Calculated properties

[DFT (r2SCAN)] Pu₂Ir₃Al [R3̄m]: avg. Bader vol. (Pu) = 18.2 Å3, avg. Bader vol. (Ir) = 21.6 Å3, avg. Bader vol. (Al) = 5.6 Å3
[DFT (r2SCAN)] Rb₂HgO₂ [I4/mmm]: theoretical change in the smallest direct energy gap per unit volumetric strain = -1.49 eV, bulk modulus (K) = 27.4 GPa
[r2SCAN shifted to the HSE06 gap] Na₃Cr₂TiS₆ [C2/m]: index of refraction at 589 nm for light polarized perpendicular to the ab-plane = 2.39, refractive index na at 589 nm = 2.87, refractive index for 589 nm light polarised parallel to the b-axis = 2.92
[DFT (r2SCAN)] Nb5V2Mo5 [C2/m]: unscreened free-electron (Drude) plasma energy = 6.06 eV, lowest unscreened intraband plasma energy over electric-field directions = 5.80 eV, lowest plasmon excitation energy = 11.07 eV, plasmonic quality factor −ε1/ε2 at 633 nm = 0.14, solar-weighted absorptance of an optically thick sample = 31 %, visible light transmittance of a 10 nm film = 15 %